{"formula": "AuLiPd2Sc2", "sg": "Amm2", "xc": "DFT (PBEsol)", "bulk modulus B0 [GPa]": 106}
{"formula": "C2NZr3", "sg": "P-3m1", "xc": "HSE06 hybrid DFT", "bulk modulus B0 [GPa]": 249}